Computed values

We ran r2SCAN+U on Na3Mo2Br9 (sodium molybdenum bromide) (Cm) and found that its magnetic moment per atom is 0.00 Bohr magnetons per atom.
When ordered CsGe0.5Si0.5 (C2) is calculated with DFT (r2SCAN), the magnetic moment per atom is 0.00 Bohr magnetons per atom.
When W3Os intermetallic (Pm-3n) is calculated with DFT (r2SCAN), the magnetic moment per atom is 0.00 Bohr magnetons per atom.
When Nd3(OH)9·4H2O (P21/m) is calculated with r2SCAN+rVV10 (remark: 4f moments left out), the magnetic moment per atom is 0.00 Bohr magnetons per atom.